At the PBEsol level, the band of the bend of OH bonded to Si (mixed with the motion of the slab's own bonds; Si-O stretch of OH bonded to Si; the 2nd highest in wavenumber of 3 such; one mode per cell) at the reacting site before the step O-H* + Hf(NEtMe)4 → O-Hf(NEtMe)3* + HNEtMe on amorphous SiO2 with 4.1 OH per nm² (1.5 nm² cell) (remark: not checked against measurements; one small patch, and a learned potential made the glass; less sure, as it couples to atoms that were held) shows a surface-normal component of the infrared intensity per cell of 55 km/mol.